Simulation summary

With DFT-r2SCAN, we obtain for an O atom (bonded to 4 Zn; 2.88 Å from the defect) at interstitial H (charge +1; as a hydroxyl; nearest metals Zn at 2.3 Å, Zn at 2.4 Å, Zn at 2.5 Å, Zn at 2.7 Å and Zn at 2.7 Å) in non-crystalline Ga-Zn oxide of metal composition Ga:Zn = 1:5 (remark: such values missed their lab check; a learned potential made the glass; includes a lasting rearrangement of the glass) a ¹⁷O C_Q of 1.77 MHz and a quadrupole asymmetry parameter η of 0.58.

With DFT-r2SCAN, we obtain for an O atom (of a hydroxyl; neighbours Ga at 1.89 Å (which has 4 O), Ga at 1.89 Å (4 O); H at 1.005 Å; 1.0 Å from the defect) at interstitial H (charge +1; as a hydroxyl; nearest metals Ga at 2.4 Å, Zn at 2.6 Å, Ga at 2.6 Å, Ga at 3.1 Å and Zn at 3.1 Å) in amorphous InGaZnO4 (remark: such values missed their lab check; a learned potential made the glass) a ¹⁷O C_Q of 6.94 MHz and a quadrupole asymmetry parameter η of 0.50.

With r2SCAN with semicore states, we obtain for an O atom (bonded to 1 In and 2 Ga at 1.90 to 2.14 Å) in non-crystalline In–Ga–Zn oxide with [In]:[Ga]:[Zn] = 1:4:1 (defect-free, quenched sample 2) (remark: such values missed their lab check; a learned potential made the glass) a ¹⁷O C_Q of 3.50 MHz.

Calculations on an O atom (bonded to 2 In and 2 Zn; 3.95 Å from the defect) at an O vacancy (charge +2; the missing O was bonded to 1 In and 3 Zn; nearest metals Zn at 2.0 Å, Zn at 2.3 Å, In at 2.6 Å, Zn at 2.7 Å and Zn at 3.3 Å) in amorphous In-Zn oxide (In:Zn = 1:3) with DFT-r2SCAN (remark: such values missed their lab check; a learned potential made the glass; the sign means little, as η is near 1) yield a ¹⁷O C_Q of -2.43 MHz and a quadrupole asymmetry parameter η of 0.90.